According to ωB97M-V//r2SCAN+rVV10, HfI4 adsorbed on a full inhibitor layer of butylphosphonic acid (bound by BuPO3H2 + OH* → PC4H10O3* + H2O; 3.4 per nm²) on amorphous SiO2 surface with an OH density of 4.1 nm⁻² (slab cell with a surface area of 1.45 nm²) (remark: not checked against measurements; one patch of a glass that a learned potential made; the slab has a lower form) has an adsorption energy for molecular (undissociated) adsorption, negative if favorable of -2.13 eV.